Calculated properties

Pt2BiSe3 [R-3m, No. 166] | DFT (LDA) | density of states within about 0.4 eV of the Fermi energy: 0.448 states/eV per atom
La2Pt4AlGe3 [P-4m2, No. 115] | DFT-PBEsol | density of states within about 0.4 eV of the Fermi energy: 0.564 states/eV per atom
HfTaNb [P3m1, No. 156], neutral Hf-on-Nb antisite defect (Hf_{Nb}), 27-atom simulation cell | DFT-r2SCAN | density of states within about 0.4 eV of the Fermi energy: 1.179 states/eV per atom
Nb14WRh [Cmmm, No. 65] | r2SCAN+SOC | density of states within about 0.4 eV of the Fermi energy: 1.039 states/eV per atom
MoAl5 [P6322, No. 182], substitutional Cd on the Mo site (Cd_{Mo}), substituted fraction x = 1/6 | DFT-PBEsol | density of states within about 0.4 eV of the Fermi energy: 0.299 states/eV per atom
BaAuAl2Ge [I4mm, No. 107], neutral vacant Ba site (Va_{Ba}), 25-atom simulation cell | DFT-HSE06 | density of states within about 0.4 eV of the Fermi energy: 0.296 states/eV per atom
fluorite-type PtSn2 [Fm-3m], Pd substituting for Sn, 1 in 16 | DFT (LDA) | density of states within about 0.4 eV of the Fermi energy: 0.384 states/eV per atom
YPt2Al [R-3m, No. 166] | TASK | density of states within about 0.4 eV of the Fermi energy: 0.422 states/eV per atom
Ta2NbSb [P42/mmc, No. 131] | vdW-DF3-opt2 | density of states within about 0.4 eV of the Fermi energy: 0.590 states/eV per atom
In3Al4P4Sb3 [R3m], neutral Al vacancy (site 2 of 4), 42-atom cell | DFT-r2SCAN | density of states within about 0.4 eV of the Fermi energy: 0.165 states/eV per atom
ordered Hf0.5Zr0.5Ag [P4mm, No. 99], substitutional Nb on the Zr site (Nb_{Zr}), 25% Nb-doped | DFT-PBEsol | density of states within about 0.4 eV of the Fermi energy: 0.537 states/eV per atom
SrYPd2 [Pm, No. 6] | MS0 | density of states within about 0.4 eV of the Fermi energy: 0.505 states/eV per atom
ZrPd12Bi3 [P4/mmm, No. 123], neutral O interstitial (O_{i}), 32-atom simulation cell | DFT-PBEsol | density of states within about 0.4 eV of the Fermi energy: 0.499 states/eV per atom
Pd5BiSe [P4/mmm, No. 123] | DFT-PBEsol | density of states within about 0.4 eV of the Fermi energy: 0.613 states/eV per atom
CoNi2Si6 [C2/m, No. 12] | DFT-r2SCAN (remark: doubtful: the k-mesh, or the interpolation on it, may be too coarse) | density of states within about 0.4 eV of the Fermi energy: 0.156 states/eV per atom
Cd3SnS4 [P4/mmm, No. 123], substitutional Se on the S site (Se_{S}) (next to 5 Cd and 1 Sn), substituted fraction x = 1/16 | DFT-PBEsol | density of states within about 0.4 eV of the Fermi energy: 0.139 states/eV per atom
MgRuIrSn [F-43m] | MS1 | density of states within about 0.4 eV of the Fermi energy: 0.401 states/eV per atom
Ca2NiSn2 [C2/m], As substituting for Sn (9-fold site), 1 in 12 | r2SCAN+rVV10 | density of states within about 0.4 eV of the Fermi energy: 0.471 states/eV per atom
Pt2Sn3 [P63/mmc, No. 194], substitutional Lu on the Sn site (Lu_{Sn}) (10-fold site), 16.7% Lu-doped | DFT (LDA) | density of states within about 0.4 eV of the Fermi energy: 0.286 states/eV per atom
A15 Nb3Te, substitutional B on the Te site (B_{Te}), substituted fraction x = 1/8 | mBEEF | density of states within about 0.4 eV of the Fermi energy: 0.485 states/eV per atom
V8Zn [I4/mmm, No. 139], substitutional Mo on the vanadium site (Mo_{V}) (next to 12 V and 2 Zn), substituted fraction x = 1/24 | DFT-r2SCAN | density of states within about 0.4 eV of the Fermi energy: 1.183 states/eV per atom
Ba2S [P4/nmm, No. 129], neutral vacant Ba site (Va_{Ba}) (13-fold site), 24-atom simulation cell | DFT-HSE06 | density of states within about 0.4 eV of the Fermi energy: 0.697 states/eV per atom
Ru5Rh [P-6m2], neutral N interstitial, 54-atom cell | DFT-PBEsol | density of states within about 0.4 eV of the Fermi energy: 0.886 states/eV per atom
CrFe2Al [F-43m] | TPSS | density of states within about 0.4 eV of the Fermi energy: 1.177 states/eV per atom | spin polarisation near the Fermi level: 18.39 % | maximum local spin moment: 2.235 Bohr magnetons